Calculated properties

rev-vdW-DF2 predicts that Ti(CH3CH(CH2)CH3)I3 adsorbed on Al-terminated γ-TiAl(110) has a shortest bond from adsorbate Ti to surface Ti of 2.74 Å, a nearest surface Al distance from adsorbate Ti of 2.75 Å, a nearest surface Al distance from adsorbate C of 2.15 Å, a nearest surface Al distance from adsorbate I of 2.72 Å, a Ti-C bond length of the adsorbed species of 2.47 Å and a Ti-H bond length of the adsorbed species of 2.08 Å.